Calculated properties

Mn4Co3Ni (space group P4/mmm, tetragonal) / GGA-PBEsol (remark: without LO-TO splitting) / top zone-centre optical mode 316 cm^-1
Y2PdGa (space group Fm-3m, cubic), substitutional Hf impurity at the Y site, 1 in every 16 substituted / r²SCAN / lattice parameter along the a axis 7.074 Å / mean distance between the dopant and its 8 nearest neighbours 2.807 Å / relative change in mean atomic volume -0.592 %
YSc5N6 (space group P4/mmm, tetragonal), neutral N-site vacancy (site 3 of 4), 48-atom supercell / r2SCAN+D3(BJ)-ATM / computed energy gap between occupied and unoccupied states 0.000 eV
Sc3RhNi2 (space group P4/mmm, tetragonal) / BEEF-vdW (remark: doubtful: it includes the strain energy of another functional's geometry) / formation energy from the elements -0.68 eV atom⁻¹
Ba2LaTi2O7 (space group I4/mmm, tetragonal), neutral O-site vacancy (site 3 of 3), 24-atom host supercell, chemical potentials taken from the elemental phases / DFT-LDA (remark: doubtful: it includes the strain energy of another functional's geometry) / defect formation enthalpy ΔHf 6.44 eV
LiTcF6 (space group Fm-3m, cubic), neutral Li-on-Tc antisite defect, 32-atom host supercell, chemical potentials taken from the elemental phases / r2SCAN+D3(BJ)-ATM / defect formation enthalpy ΔHf 8.82 eV
perovskite YVO3 (space group Pnma, orthorhombic) / HSE12s / net magnetization 0.40 Bohr magnetons per atom
IrB, (11-20) film, about 14 Å thick, with Rh for the outermost Ir / vdW-DF2 / work function 5.44 eV
ordered Hg0.125Zn0.875S0.5Te0.5 (space group P3m1, trigonal), substitutional P impurity at the Te site (site 4 of 4), 1 in every 12 substituted / r²SCAN / lattice parameter along the a axis 4.063 Å / unit-cell edge length c 27.12 Å / mean distance between the dopant and its 4 nearest neighbours 2.295 Å / relative change in mean atomic volume -1.866 %
Pd2Au3Sn2 (space group C2/m, monoclinic) / WC / volume 18.1 A^3/atom
ZrTaAg (space group P4/nmm, tetragonal) / EAM (force field) / incompressibility 129 GPa
PtSSe (space group R-3m, rhombohedral) / B3PW91 / computed widest gap in the density of states around EF 1.066 eV / computed energy gap between occupied and unoccupied states 1.066 eV